[r2SCAN+rVV10] trifluoroacetylacetone (enol) adsorbed on α-quartz SiO2(0001) with 9.7 geminal silanols per nm², coverage 0.70 per nm², intact: shortest hydrogen bond (O-H···O, from the surface's H to the acceptor) = 1.67 Å